Calculated properties

At the r2SCAN+U level, maricite sodium iron(II) phosphate shows a m$_h$* (∥ b) of 9.8 m0.